DFT results

compound & symmetry & case & method & remark & result \\
\hline
InGaZnO4 (amorphous, low density, 4.75 g/cm³) & - & In atom (bonded to 5 O; 3.96 Å from the defect) at interstitial H (charge -1; as H on metal; nearest metals Ga at 1.5 Å, Ga at 3.2 Å and In at 4.0 Å) & HSE06 on r²SCAN geometries & such values missed their lab check, which had only other elements; a learned potential made the glass; usually not the lowest form at this charge & ¹¹⁵In nuclear quadrupole coupling constant (C_Q) -213 MHz \\
gaseous PdBr2⁻ & - & doublet, anion of: palladium dibromide & ωB97X-D3(BJ) & - & distance from central Pd to ligand Br 2.460 Å; ∠Br–Pd–Br 179 deg \\
bare Ru(0001) slab & - & tetrakis(dimethylamido)hafnium adsorbed, simulation cell cross-section 1.01 nm² & rev-vdW-DF2//r²SCAN+rVV10 & this method missed its lab check on desorption; crowded by its periodic images & ΔE_ads for the molecularly adsorbed state (negative = stable) -3.24 eV \\
cubic Al (aluminum) & #225 & unsupported (111) film with a thickness of 1.15 nm, made, slab of 5 atomic layers, ordered O adlayer (7.3 atoms/nm²) on the top surface & r²SCAN & not checked against measurements & E_ads per O atom (vs. ½ O2, negative = exothermic, ZPE excluded) -4.82 eV \\
SiH3(NMe2) adsorbed on Si(110), with one H on each top Si atom & - & not dissociated, surface concentration 0.80E14 cm-2 & rev-vdW-DF2//r²SCAN+rVV10 & not checked against measurements & adsorption energy (negative if bound) -0.36 eV \\
Mn substituting for Mo at the (112)[1-10] symmetric tilt grain boundary in C11b MoSi2 & - & 1.22 solute atoms per nm² & PBEsol & not checked against measurements & ΔE_seg, most stable site, referenced to the like site in bulk MoSi2 (negative for binding) -0.25 eV \\
gas-phase reaction B(OMe)3 + H2S → B(OMe)2(SH) + MeOH & - & - & ωB97M(2)//PBE0-D3(BJ) & not checked against measurements; the barrier from the reactants' complex may be much higher & enthalpy of activation at 298 K (one step, relative to separated reactants) 120.8 kJ mol⁻¹ \\
thermal IrSi ALD on IrSi(011) (Si termination, b < a < c) with Ir(CH2CHCH2)3 precursor followed by SiH3Cl co-reactant & - & doses: 10 Pa for 2 s then 100 Pa for 10 s, with 5 s purges & a mean-field microkinetic model on RPBE//rev-vdW-DF2 (worse than guessing on published processes) & this model missed its lab check; growth from the precursor alone may be false; the model has no sink for the precursor's carbon, so any that stays limits growth; some by-products' volatility is assumed; no growth of IrSi; that may be false, as this functional puts deposition too far uphill & net number of Ir atoms deposited per unit area per cycle at 300 °C 0.00 atoms/nm²; net number of Si atoms deposited per unit area per cycle at 300 °C 0.00 atoms/nm²; net number of Ir atoms deposited per unit area per cycle at 400 °C 0.00 atoms/nm²; net number of Si atoms deposited per unit area per cycle at 400 °C 0.00 atoms/nm² \\
cyclo[CH2CH2CH2CHCH] adsorbed on Ni-terminated δ-Ni2Si(100) (axes b < a < c) & - & - & rev-vdW-DF2 & this method missed its lab check on binding energies & free energy of adsorption with harmonic vibrational contributions at 200 °C and 10 Pa -0.25 eV; free energy of adsorption with harmonic vibrational contributions at 300 °C and 10 Pa 0.02 eV; free energy of adsorption with harmonic vibrational contributions at 400 °C and 10 Pa 0.28 eV \\
amorphous indium gallium zinc oxide with an atomic ratio of In:Ga:Zn = 1:3:2 & - & O atom (bonded to 2 In and 1 Ga; 1.90 Å from the defect) at an O vacancy (charge +2; the missing O was bonded to 2 In, 1 Ga and 1 Zn; nearest metals Ga at 2.1 Å, In at 2.3 Å, Zn at 2.5 Å, In at 2.7 Å and Ga at 3.6 Å) & r²SCAN & such values missed their lab check; a learned potential made the glass; includes a lasting rearrangement of the glass & C_Q(¹⁷O) 4.91 MHz; electric-field-gradient (EFG) asymmetry η 0.05 \\
PH3/RhSi(011) (MnP-type, Si-terminated, axes b < a < c) & - & - & detailed balance with unit sticking on r²SCAN+rVV10//rev-vdW-DF2 & the same calculation in rev-vdW-DF2 missed its lab check on binding energies & log10(kd/s⁻¹) for desorption at 200 °C 3.9; log10(kd/s⁻¹) for desorption at 300 °C 5.9; log10(kd/s⁻¹) for desorption at 400 °C 7.4 \\
amorphous indium gallium zinc oxide with an atomic ratio of In:Ga:Zn = 2:1:1 & - & O atom (neighbours In at 2.13 Å (which has 5 O), In at 2.16 Å (5 O), Ga at 2.20 Å (5 O), In at 2.33 Å (5 O); 2.44 Å from the defect) at an O vacancy (charge +2; the missing O was bonded to 4 In; nearest metals In at 2.1 Å, In at 2.5 Å, In at 2.6 Å, In at 2.7 Å and Zn at 3.6 Å) & LAK with a full core hole on r²SCAN geometries & such values missed their lab check; a learned potential made the glass & O K-edge absorption onset shift relative to the same atom without the defect -0.28 eV; O K-edge absorption centroid shift relative to the same atom without the defect -0.30 eV \\
In2O3 in the amorphous phase & - & O atom (bonded to 4 In; 3.09 Å from the defect) at interstitial H (charge -1; as a hydroxyl; nearest metals In at 2.6 Å, In at 2.7 Å, In at 2.8 Å, In at 2.9 Å and In at 2.9 Å) & HSE06 on r²SCAN geometries & such values missed their lab check; a learned potential made the glass; it may ionize in a larger cell; metals trap two of the electrons, and in HSE06 such forms are almost never as stable as charge +1; includes a lasting rearrangement of the glass & C_Q(¹⁷O) 3.67 MHz \\
gas-phase reaction SiMe2(NMe2)2 + HF → SiMeF(NMe2)2 + CH4 & - & - & ωB97M-V//PBE0-D3(BJ) & not checked against measurements; the barrier from the reactants' complex may be much higher & enthalpy of activation at 298 K (one step, relative to separated reactants) 130.6 kJ mol⁻¹; Gibbs free energy of activation at 298 K and 1 bar (one step, relative to separated reactants) 177 kJ mol⁻¹; Gibbs free energy of activation at 500 K and 1 bar (one step, relative to separated reactants) 209 kJ mol⁻¹; Gibbs free energy of activation at 700 K and 1 bar (one step, relative to separated reactants) 240 kJ mol⁻¹ \\
amorphous In-Ga oxide (In:Ga = 2:1) & - & O atom (bonded to 3 In and 1 Ga at 1.88 to 2.35 Å) (the lower in coupling of 2 such), defect-free, quenched sample 2 & LAK on r²SCAN geometries & such values missed their lab check; a learned potential made the glass & C_Q(¹⁷O) -1.54 MHz \\
quartz (silica) & #154 & As-Ge pair (As_Si–Ge_Si), charge +1, atom: Ge with 4 O at 1.72 to 1.80 Å, part of the defect & r²SCAN & - & ground-state Bader charge of Ge 2.57 e \\
hydroxylated β-Ga2O3(010) surface with 5.8 terminal and 5.8 bridging OH groups per nm² & - & surface O atom (bonded to 2 Ga, and to Hf of the adsorbate; 1.7 Å below the adsorbate-free surface's top heavy atom) beside the adsorbed product of the step O-H* + Hf(NMe2)4 → O-Hf(NMe2)3* + HNMe2, surface coverage 0.73 nm⁻² & r²SCAN on r²SCAN+rVV10 geometries & the product may have lower forms & ground-state Bader charge of O -1.30 e; Bader charge of O with the core hole (hole charge included) -0.79 e \\
deprotonation of [Co(C3H4N2)(H2O)5]²⁺ in water to give [Co(C3H4N2)(OH)(H2O)4]⁺ and H⁺ & - & ligand, in any protonation state: imidazole & r²SCAN-D4/SMD//B3LYP-D4 with no outer waters and a literature proton hydration energy & the same calculation in ωB97M-V/SMD missed its lab check; the method's mean absolute error on like measurements is 4.0 log units & −log₁₀ Ka (T = 25 °C) 10.0 \\
rutile SnO2 & P42/mnm & Al on Sn's site, charge -1, atom: Sn with 6 O at 2.05 to 2.10 Å, 3.1 Å from the defect & HSE06 ΔSCF on r²SCAN geometries & such values missed their lab check, which had only other elements & Sn 3d BE shift vs. pristine crystal -0.40 eV \\
gaseous Ir(acac)(C2H4) & - & name: (acetylacetonato)(ethylene)iridium & ωB97X-D3(BJ) & - & center-to-ligand d_min(Ir–O) 1.945 Å; longest center-to-ligand Ir–O distance 2.036 Å; distance from central Ir to ligand C 2.081 Å; smallest C2H4-Ir-O angle 91 degrees; largest C2H4-Ir-O angle 175 degrees; ∠O–Ir–O 94 deg \\
PtAl & P213 & free-standing 0.24 nm thick (100) film, 2 atomic layers, both faces Al/Pt-terminated and cut 0.92 Å above the next Al/Pt layer, 300 K, current along the less conductive in-plane <100> axis & PBEsol + non-self-consistent spin-orbit coupling on rescaled r²SCAN geometries & not checked against measurements & Sharvin conductance per unit width with EF shifted by -0.2 eV 3.79 G₀/nm; Sharvin conductance per unit width with EF shifted by -0.1 eV 4.01 G₀/nm; Sharvin conductance per unit width with EF shifted by +0.1 eV 3.30 G₀/nm; Sharvin conductance per unit width with EF shifted by +0.2 eV 3.21 G₀/nm \\
gaseous GeH3(SiMe3) & - & name: (trimethylsilyl)germane & r²SCAN-D4//ωB97X-D3(BJ) & this method's mean absolute error is over its lab check's limit & VIE 9.19 eV \\
isolated slab with 8 metal-atom layers built from bulk P21/c HfO2 in the (-101) orientation & - & HF uptake: 1 per 35 Å² per face & LDA on r²SCAN+rVV10 geometries & not checked against measurements; sensitive to the arrangement of H & absolute value of the vacuum-level discontinuity across the film 0.01 eV \\
the aqueous cleavage of the Si-Si bond of SiH2(OH)-SiH2CH3 (a cluster model of carbon-doped silicon) by water & - & 3 further explicit waters, in pure water, direct path with no adduct & PBE0-D3(BJ)/SMD//B3LYP-D4 & this method missed its lab check; the change with temperature is unreliable & base-10 logarithm of the per-bond Eyring rate (s⁻¹) in neat water at 80 °C -7.6; base-10 logarithm of the per-bond Eyring rate (s⁻¹) in neat water at 160 °C -5.2 \\
H3PO4-promoted aqueous-phase hydrolysis of the Si-O linkage in the Si(OH)3-OSi(OH)3 cluster representing SiO2 & - & 3 additional explicit waters, etchant concentration 1 mol/L, associative mechanism, alternative to the lowest-energy path located & ωB97M-V/SMD//B3LYP-D4 & this method missed its lab check & activation free energy at 25 °C (largest rise from the reactants or any earlier minimum) 91.7 kJ mol⁻¹ \\
a-SiBCN (8 at.% H, Si28B24N54C8H10 supercell) & - & one He atom, at the bottleneck of one simulation cell, within a ring of 4 Si, 3 B and 7 N, centered 2.01 Å from the nearest atom of the unperturbed glass, shortest contact He···N 2.16 Å & r²SCAN on r²SCAN+rVV10 geometries & not checked against measurements; the glass is a bond-switching model & gas permeation barrier, taken as the maximum insertion energy along the easiest path through the glass with respect to the free gas 0.92 eV; Ea for diffusion (highest transition state on the easiest route through the glass vs. the most stable site) 0.91 eV \\
Cd dissolved interstitially in a-SiCN:H with 39% H & - & charge: 0, configurational average over supercells & PBEsol on r²SCAN geometries & not checked against measurements; the glass is a bond-switching model & energy barrier to migrate 10 Å from the most stable site 0.81 eV \\
amorphous In-Ga oxide (In:Ga = 1:2) & - & Ga atom (bonded to 5 O; 3.18 Å from the defect) at an O vacancy holding two H (charge 0; as two H on metals; the missing O was bonded to 1 In and 2 Ga; nearest metals Ga at 1.9 Å, In at 2.4 Å, In at 3.1 Å, Ga at 3.3 Å and Ga at 3.4 Å) & r²SCAN & not checked against measurements; a learned potential made the glass; includes a lasting rearrangement of the glass; with the core hole its sign may differ & Ga 1s binding energy shift in the initial-state approximation, relative to the Ga mean in the pristine film 0.23 eV; Ga 1s binding energy shift in the initial-state approximation, relative to the same atom without the defect 0.04 eV \\
[Ga(C6H4O2)(H2O)4]⁺ in aqueous solution & - & octahedral, singlet, ligand bound by 2 phenolic O; ligand, in any protonation state: catecholate & B3LYP-D4/C-PCM with no outer waters & - & bond length from Ga to the ligand's phenolic O 1.909 Å; distance from Ga to the nearest coordinated water oxygen 2.030 Å; max. gallium–water bond length r(Ga–Ow) 2.090 Å \\
CH3CO* + O* → CH2CO* + OH* on Ni(111) & - & - & harmonic transition-state theory on rev-vdW-DF2 & this method missed its lab check on barriers; the barrier may be too low, as DFT didn't follow the whole path & log10 k_fwd (s⁻¹ per site, unit coverages) at 200 °C 1.3; log10 k_fwd (s⁻¹ per site, unit coverages) at 300 °C 3.2; log10 k_fwd (s⁻¹ per site, unit coverages) at 400 °C 4.6; log10 of the backward rate constant in site⁻¹ s⁻¹ at 300 °C and unit coverages 6.8 \\
hexagonal SiC (silicon carbide) & #186 & 4H polytype, [0001] uniaxial compression, all other stress components zero & r²SCAN & - & lateral strain in the [2-1-10] direction at 12% axial compression 1.7 %; lateral strain in the [2-1-10] direction at 14% axial compression 2.2 %; lateral strain in the [2-1-10] direction at 16% axial compression 2.7 %; lateral strain in the [2-1-10] direction at 18% axial compression 3.4 %; lateral strain in the [2-1-10] direction at 20% axial compression 4.2 %; lateral strain in the [2-1-10] direction at 21% axial compression 4.6 % \\
beta-silicon nitride & - & vacancy-H pair (V_N–H_i), charge -1, spin 1/2, on the N site with 3 Si at a mean 1.74 Å, about C1 symmetry, nucleus: Si with 1 H at 1.71 Å and 3 N at 1.77 to 1.81 Å, 2.93 Å from the atom with the most spin & HSE06 & this charge is never the stable one & atomic spin population (Voronoi partitioning) 0.156 electrons; s-orbital spin population in the atom's PAW sphere 0.047 electrons; p-orbital spin population in the atom's PAW sphere 0.062 electrons; integrated d spin density inside the atomic PAW sphere 0.007 electrons \\